Calculated properties

Q: What does vdW-DF-C09 give for LiCrBr4 (P2/m)?
A: The bulk modulus is 25 GPa.